First-principles data

Calculations on AlGa$_{4}$AsP$_{3}$Sb (space group Cm, No. 8) with PBE+D3(BJ) (remark: doubtful: it includes the strain energy of another functional's geometry) yield an energy of mixing from Ga4AlAs4Sb and Ga4AlP4Sb in the Cm structure of 0.694 meV/atom.